compound	system	method	remark	energy relative to the N adatom [eV]
Mo(100) with subsurface interstitial N	1.3 N atoms/nm², most stable site up to 2.15 Å deep	BEEF-vdW on rescaled rev-vdW-DF2 geometries	the same calculation in rev-vdW-DF2 missed its lab check on pure metals; run without spin, though it may be magnetic; reference state: run without spin, though it may be magnetic	2.10
subsurface interstitial N under the Si-terminated hexagonal MoSi2(10-11) surface	the most weakly bound atom of an adsorbed layer of 5.6 N atoms/nm² (4 per cell), with the others left on the surface, most stable site up to 2.15 Å deep	RPBE on rescaled rev-vdW-DF2 geometries	the same calculation in rev-vdW-DF2 missed its lab check on pure metals; the layer reconstructs the surface, and other reconstructions may be lower; metastable, as a structure with another adatom moved lies lower; reference state: metastable, as a structure with another adatom moved lies lower	0.64
subsurface interstitial N under the Ru(10-10) surface	the most weakly bound atom of an adsorbed layer of 10.1 N atoms/nm² (7 per cell), with the others left on the surface, most stable site up to 2.15 Å deep	RPBE on rescaled rev-vdW-DF2 geometries	the same calculation in rev-vdW-DF2 missed its lab check on pure metals; metastable, as a structure with another adatom moved lies lower; reference state: metastable, as a structure with two adatoms bonded lies lower	0.56
subsurface interstitial N under the Al-terminated Al3Ti(110) surface	the most weakly bound atom of an adsorbed layer of 10.0 N atoms/nm² (7 per cell), with the others left on the surface, most stable site up to 2.15 Å deep	r2SCAN+rVV10 on rescaled rev-vdW-DF2 geometries	the same calculation in rev-vdW-DF2 missed its lab check on pure metals; the layer reconstructs the surface, and other reconstructions may be lower; a whole plane shifted sideways, so it may depend on the slab's size; metastable, as a structure with a displaced host atom lies lower; reference state: metastable, as a structure with a displaced host atom lies over 1 eV lower	-0.81